According to r²SCAN+rVV10, the band of the C-H stretch of CH3 bonded to two Ru (the lower in wavenumber of 2 such; one mode per cell) at the reacting site after the step AlMe3 → AlMe2* + Me* on uncovered (0001) face of ruthenium (1.0 nm² cell) (remark: the product may have lower forms) has a mean length of the stretching bonds of 1.163 Å and a Cartesian force constant between the bond's two atoms (along the bond) of 16.0 eV/Å².